{"formula": "missing O atom with H added, near the boundary of amorphous Al2O3 on amorphous SiO2", "case": "a-Al2O3 side of interface 1, d = 1.2 Å", "xc": "HSE06", "remark": "one site in one model; shallow levels aren't counted; the passivant doesn't stay bonded at the defect; includes a wider rearrangement of the stack", "stable charge with the Fermi level at the VBM of amorphous Al2O3 [e]": 3, "stable charge with the Fermi level at the CBM of amorphous Al2O3 [e]": -1}